r2SCAN predicts that Cu2InGa3 (P-4m2) has an energy width ΔE of the hyperbolic window of 0.00 eV and an average imaginary part of the interband relative permittivity (800–2500 nm) of 27.